crystal & space group & system & method & remark & result \\
\hline
C9H8ClNO3 & P-1 & - & GW (G0W0 from r2SCAN) & - & theoretical direct band gap 5.830 eV \\
ordered Cd$_{0.6}$Zn$_{0.4}$Te$_{0.8}$Se$_{0.2}$ & #8 & at p = 1.5 GPa & HSE06 hybrid DFT & - & conduction-band effective mass 0.11 mₑ \\
ZnGa$_2$S$_2$TeSe & #1 & uniaxially strained by +0.8% along [001] & PET-MAD-S 1.6 (machine-learned potential) & - & volume per atom 24.3 Å³/atom \\
ordered Mg$_{0.75}$Hg$_{0.25}$S$_{0.5}$Se$_{0.5}$ & #160 & - & evGW0@PBEsol & - & theoretical bandgap energy 2.18 eV \\
Au$_2$ZnSiSe$_4$ & #31 & ε = -3% along [001], all other strain components zero & r2SCAN meta-GGA & doubtful & harmonic mean of the directional hole effective masses 0.629 mₑ \\
AgCdAlTe$_3$ & #8 & -0.8% equibiaxial strain in (001) & HSE06 hybrid DFT & - & theoretical direct band gap 1.310 eV; elastic strain energy 0.775 meV/atom; half-trace of the in-plane stress tensor (compression negative) -0.475 GPa \\
BaAg$_2$ & #191 & - & SG4 & - & heat of formation -0.19 eV/atom \\
LuIrAl & P-62m & -2.4% biaxial strain in the (0001) plane & r2SCAN meta-GGA & - & out-of-plane strain normal to (0001) 3.913 % \\
C12H10Cl2ZnN2O4 & P-1 & - & HSE06+D3(BJ) & doubtful & harmonic mean of the directional hole effective masses 1.431 mₑ \\
TaNb$_2$MoCo$_8$ & #156 & at p = 2.5 GPa & PBEsol+DMFT & - & highest long-lived on-site d-electron moment in the paramagnetic (PM) phase 0.330 μ_B; largest instantaneous d-shell magnetic moment 1.792 μ_B; m*/m$_{band}$ 1.403 \\
Ga2TaSbO8 & Cmmm & at 3 GPa & HSE06 hybrid DFT & - & largest Ga–ligand distance in the first coordination shell 2.008 Å; volumetric strain -1.392 % \\
Ta$_2$NbSiC$_4$ & #156 & - & HSE06 hybrid DFT & - & near-Fermi-level density of states (DOS, window half-width ≈ 0.2 eV) 0.370 states/eV per atom \\
Heusler MnCo$_2$Ge & - & -3% equibiaxial strain in (001) & PBEsol+DMFT & - & highest long-lived on-site d-electron moment in the paramagnetic (PM) phase 3.274 μ_B; largest instantaneous d-shell magnetic moment 3.479 μ_B \\
ordered Sr$_{0.5}$Ca$_{0.5}$NbO$_3$ & #31 & uniaxially strained by +0.75% along [010] & PET-OMat-S (machine-learned potential) & - & volume per atom 13.2 Å³/atom \\
Ta3Zr3VBi2 & P-62m & - & r2SCAN+SOC & - & near-Fermi-level density of states (DOS, window half-width ≈ 0.2 eV) 0.881 states/eV per atom \\
SrB2PtO6 & R-3 & -2.4% biaxial strain in the (0001) plane & TASK & - & harmonic mean of the directional hole effective masses 2.504 mₑ \\
ZrNi4Zn2Ge & P4/mmm & - & DFT (PBEsol) & - & C$_{33}$ 183.3 GPa; C$_{44}$ 72.14 GPa; Poisson's ratio ν$_H$ in the Hill approximation 0.371; isotropic aggregate V$_P$ 5.161 km s⁻¹; v$_t$ (polycrystal) 2.336 km s⁻¹; elastic Debye temperature θ$_D$ 335.6 K \\
InAlSe2 & I-42d & at 2 GPa & HSE06 hybrid DFT & - & theoretical bandgap energy 1.61 eV \\
GeSi$_2$ & #156 & - & DFT (PBEsol) & - & ρ$_{calc}$ 3.419 g/cm3; mean NN distance 2.368 Å; lattice parameter a 3.894 Å; lattice parameter c 19.06 Å; ⟨d$_{NN}$⟩ (Ge site, 4-fold coordination) 2.398 Å \\
Co3Pd2Ge3 & P3m1 & - & MACE-MPA-0 (machine-learned potential) & without LO-TO splitting & maximum zone-center phonon frequency (no LO-TO splitting) 238 cm⁻¹ \\
BaCaCuZn4Ge3 & P-4m2 & +3% biaxial strain in the (001) plane & HSEsol & - & near-Fermi-level density of states (DOS, window half-width ≈ 0.4 eV) 0.279 states/eV per atom; elastic strain energy 8.844 meV/atom; half-trace of the in-plane stress tensor (compression negative) 2.223 GPa \\
TaCd & #67 & - & DFT-LDA & - & volume per atom 18.0 Å³/atom \\
NiPd5Cd2 & I4/mmm & - & r2SCAN meta-GGA & - & heat of formation -0.19 eV/atom \\
InCrFBrCl & #25 & spins antiparallel between neighbouring (001) planes & r2SCAN meta-GGA & - & net spin moment 0.00 μB/atom \\